Calculated properties

1. NaCdF₃ (Cmcm): r2SCAN average volume per atom 13.4 Å3/atom
2. RbClO₂ (Cmcm): r2SCAN volumetric mass density 3.17 g/cm3, energy above the convex hull of competing phases 357 meV atom⁻¹, cohesive energy Ec 2.70 eV/atom
3. Cs₂SrSiO₄ (P2₁/m): PBEsol volumetric mass density 4.77 g/cm3
4. inverse spinel NiCo₂O₄ (P4₁22): r2SCAN+U formation energy per atom -1.19 eV/atom
5. VSbO₄ (Cc): HSE06 calculated band gap Eg 2.39 eV
6. defect chalcopyrite Hg₂GeSe₄ (I-4): HSE06 magnetization M 0.00 μB per atom
7. RbNbO3 (P4mm): r2SCAN volumetric mass density 4.64 g/cm3, energy above the convex hull of competing phases 19 meV atom⁻¹, cohesive energy Ec 5.85 eV/atom
8. NaAlI₄ (P2₁2₁2₁): r2SCAN+rVV10 magnetization M 0.00 μB per atom
9. Zr₅Pb₃S (P6₃/mcm): r2SCAN magnetization M 0.00 μB per atom
10. Sc₃TaC₂ (R-3m): r2SCAN, from the optical spectrum intraband plasma energy ħω_p 3.19 eV
11. MnF4 (P4332): r2SCAN+U K0 18 GPa
12. BaCuH3 (Pm-3m): r2SCAN calculated band gap Eg 0.00 eV
13. YSb₂Te (Cmcm): r2SCAN, for the best-conducting or the mean polarisation energy of the first plasmon for the polarisation of highest conductivity or averaged over polarisations 16.18 eV
14. Nb₂CAs MAX phase (P6₃/mmc): r2SCAN ħω_p (minimum over directions) 4.81 eV, largest plasma energy ħω_p along any direction 5.80 eV, vF (rms) 6.71 10⁵ m/s, ρ0λ 12.7 10⁻¹⁶ Ω m², ρ × λ (best axis) 10.7 10⁻¹⁶ Ω m², (ρλ)_max (worst axis) 14.1 10⁻¹⁶ Ω m²
15. RbLiBeF₄ (P6₃): r2SCAN, of the electrons alone, at long wavelengths refractive index anisotropy (Δn) 0.005, optical refractive index 1.362
16. Mg₂PbP₂ (P-3m1), temperature: 300: Boltzmann equation in PET-MAD, on a structure that the potential relaxed and DFT didn't relative coherence contribution to the lattice thermal conductivity at room temperature (BTE, machine-learned potential) 13 %, relative weight of the four-phonon channel in the scattering of phonons that carry heat, from MLIP-based Boltzmann transport at room temperature 27 %, MFP below which phonons contribute 50% of κ_lat at room temperature (ML potential, BTE) 2.2 nm